At the DFT-HSE06 level, O4 Sm2 Sr1 in Fd-3m (temperature: 600) shows a largest eigenvalue of the κ_l tensor at 600 K (HSE06 + BTE) of 5.59 W/(m·K), a directionally averaged lattice thermal conductivity κ_L of the isotopically pure crystal at 600 K from the HSE06 phonon BTE of 5.63 W/(m·K), a Γ_4ph/Γ_total of heat-carrying modes (600 K, BTE, HSE06) of 8.0 %, a phonon mean free path at which the normalized cumulative κ_L reaches 0.5 (BTE with HSE06, T = 600 K) of 60.3 nm, a lattice thermal conductivity along the a axis at 600 K from the Boltzmann transport equation with HSE06 of 5.59 W/(m·K) and a lattice thermal conductivity along the b axis at 600 K from the Boltzmann transport equation with HSE06 of 5.59 W/(m·K).
According to DFT-r2SCAN, Sr4Zn3Ge in C2/m (spin-orbit: if heavy) has an electrical resistivity of a square nanowire 8 nm wide at 300 K (r2SCAN, with any SOC correction) of 51.3 μΩ·cm.